## Cd2Zn3S3Se2 in R3m, +3% uniaxial strain along [0001], other dimensions held
Stillinger-Weber (force field) results
energy relative to the unstrained structure: 7.853 meV per atom
uniaxial stress (tension positive): 3.490 GPa